Calculated properties

Task: estimate the PBE+D4+U result for B3 OZn (+5.4% [001]/[110] shear strain).
Answer: theoretical smallest direct gap 1.300 eV
In the lab, unstrained OZn (zinc blende, F-43m) shows a band gap of 3.27 eV.

Q: What does AM05 give for CaSrSn2O6 [P4/mmm] (at 1.5 GPa)?
A: The theoretical smallest direct gap is 1.925 eV.

Q: What does PBE0+D3(BJ)-ATM give for Ba3O9SnTi2 [P4/mmm, tetragonal] (+1% equibiaxial strain in (100), other strain components zero)?
A: The theoretical smallest direct gap is 4.049 eV.

Task: estimate the GW (G0W0 from PBE) result for α-BeCl2 [Ibam] (+3.6% biaxial strain in the (001) plane).
Answer: theoretical smallest direct gap 9.496 eV

Q: What does PBE0@PBE give for ordered Cd0.25Hg0.75Br2 [P-42m, tetragonal] ((001) in-plane biaxial strain of -1%)?
A: The theoretical smallest direct gap is 3.361 eV.

Q: What does mBJ give for O6Pb2SnTi [Pmm2, orthorhombic]?
A: The theoretical smallest direct gap is 3.005 eV.

Task: estimate the PBE0@PBE result for CdCl2F2K2 [I4/mmm, tetragonal].
Answer: theoretical smallest direct gap 6.883 eV

Task: estimate the HSE06@PBE result for GeO8Si2Zr [C2/m, monoclinic] ((001) in-plane biaxial strain of +0.8%).
Answer: theoretical smallest direct gap 5.104 eV

Task: estimate the r2SCAN+rVV10 result for GeSeSnTe [P-6m2, hexagonal].
Answer: theoretical smallest direct gap 1.016 eV

Task: estimate the r2SCAN meta-GGA result for GeO8SiZr2 [Pmm2, orthorhombic].
Answer: theoretical smallest direct gap 2.185 eV

Q: What does HSE06 hybrid DFT give for F5OPb2 [C2/m, monoclinic]?
A: The theoretical smallest direct gap is 2.587 eV.

Task: estimate the GGA-PBEsol result for HfGeO4 [I41/a] (+6.75% shear strain between [100] and [001]).
Answer: theoretical smallest direct gap 4.252 eV